Computed values

crystal; system; functional; remark; N 1s chemical shift relative to N bonded to 2 C and Zr in gaseous cyclopentadienyltris(dimethylamido)zirconium, averaged over 3 such atoms [eV]
trimethylsilylated α-cristobalite SiO2(101) (2.4 OSiMe3/nm², 2.4 OH/nm²); "N atom (in a molecule with no bond to the surface; bonded to 2 C and Zr; one of 3 alike) of intact adsorbed ZrCp(NMe2)3, coverage 0.61 per nm²"; PBEsol ΔSCF on r2SCAN+rVV10 geometries; "not checked against measurements; one of several forms of this termination"; -0.78